First-principles data

AuBa$_3$In (Fmmm, orthorhombic) | r²SCAN | volume-normalised absorption cross-section of a small spherical particle in water over 400–700 nm: 34 μm²/μm³ | volume-normalised absorption cross-section of a small spherical particle in water over 700–1350 nm: 7.7 μm²/μm³
Ba$_3$IrO$_6$ (Fm$\bar{3}$m, cubic) | r²SCAN | pressure derivative of the band gap: -7.7 meV/GPa | theoretical volume deformation potential of the band gap a$_V$: 0.81 eV | theoretical slope of the minimum direct gap vs. ln(V/V$_0$): 0.75 eV | normalized volume derivative of the magnetic moment, (V/M)(dM/dV): 0.11 | bulk modulus: 104 GPa
Cs2TaI4Cl2 (C2/m) | r2SCAN+rVV10 | magnitude of the Ta spin magnetic moment with spin-orbit coupling: 0.50 Bohr magnetons
Mg12AgIn3 (P4/mmm) | r²SCAN | shear modulus μ: 23.1 GPa | elastic modulus (E): 59.5 GPa | Poisson coefficient: 0.29 | ρ: 3.57 g/cm3 | bulk modulus: 46.2 GPa | A^U: 0.24
Cs$_3$Rb$_2$S$_6$U (C2/m, monoclinic) | r2SCAN+rVV10 | mean Bader effective charge Q$_B$ of Cs: 0.80 e | mean Bader effective charge Q$_B$ of Rb: 0.81 e | mean Bader effective charge Q$_B$ of U: 2.21 e | mean Bader effective charge Q$_B$ of S: -1.04 e
Al$_3$GaIrSr (Pmma, orthorhombic) | r²SCAN | enthalpy of formation: -0.62 eV per atom
Cs$_4$Te$_8$UY$_3$ (R$\bar{3}$m, rhombohedral) | HSE06 | theoretical band gap: 1.28 eV
AgITe$_3$ (Pmna, orthorhombic) | r2SCAN+rVV10 | E$_{hull}$: 2 meV atom⁻¹ | cohesive energy (E$_{coh}$): 2.54 eV per atom | ρ: 6.01 g/cm3 | ΔH$_f$ (incl. SOC): -0.109 eV per atom
Cs$_2$O$_{12}$Ru$_3$U (R$\bar{3}$m, rhombohedral) | r²SCAN | avg. Bader vol. (Cs): 35.8 Å3 | avg. Bader vol. (U): 14.2 Å3 | avg. Bader vol. (Ru): 9.6 Å3 | avg. Bader vol. (O): 13.7 Å3
As$_2$InK$_2$ (C2/m, monoclinic) | r2SCAN+rVV10 | centre of gravity of the occupied As 4s states with respect to the Fermi energy: -10.64 eV | number of 4p electrons per arsenic atom in filled states: 4.0 | centre of gravity of the occupied As 4p states with respect to the Fermi energy: -2.49 eV
AsC$_4$Ti$_6$ (Cmcm, orthorhombic) | r²SCAN | CIELAB lightness L*: 74 | colour parameter a*: 1 | color parameter b*: 0.00 | CIELAB chroma C*: 1
Ta4GeB3 (P63/mmc) | r²SCAN | Fermi-level DOS including spin-orbit effects: 0.31 per eV per atom